DFT results

According to harmonic transition-state theory on RPBE//rev-vdW-DF2, the reaction Mo(C2H5)F3* → MoF3* + C2H5* on Mo(110) has a log10 of the forward rate coefficient in s⁻¹ at 200 °C of 8.5, a log10 of the forward rate coefficient in s⁻¹ at 300 °C of 9.3, a log10 of the forward rate coefficient in s⁻¹ at 400 °C of 9.9 and a log₁₀(k_−1/s⁻¹), reverse step, per site with θ = 1 for each reacting adsorbate, T = 300 °C of 6.4.
At the harmonic transition-state theory on RPBE//rev-vdW-DF2 level, the reaction Rh(C2H4)2(Cp)* → Rh(C2H4)2* + (Cp)* on Rh(111) precovered with 12.7 H per nm² (1.57 nm² cell) (remark: DFT didn't follow the whole path; the saddle is mainly another motion than the bond's breaking; may be too fast, as any rise to the separated fragments isn't counted; the reactant is unbound in this method, so this means little) shows a log10 of the forward rate coefficient in s⁻¹ at 200 °C of 6.3, a log10 of the forward rate coefficient in s⁻¹ at 300 °C of 7.4 and a log10 of the forward rate coefficient in s⁻¹ at 400 °C of 8.1.
According to harmonic transition-state theory on r²SCAN+rVV10//rev-vdW-DF2, the reaction AlH(N(CH3)3)* → Al(N(CH3)3)* + H* on Ru(0001) (remark: the same calculation in rev-vdW-DF2 missed its lab check on barriers) has a log10 of the forward rate coefficient in s⁻¹ at 200 °C of 12.8, a log10 of the forward rate coefficient in s⁻¹ at 300 °C of 13.0, a log10 of the forward rate coefficient in s⁻¹ at 400 °C of 13.1 and a log₁₀(k_−1/s⁻¹), reverse step, per site with θ = 1 for each reacting adsorbate, T = 300 °C of 12.4.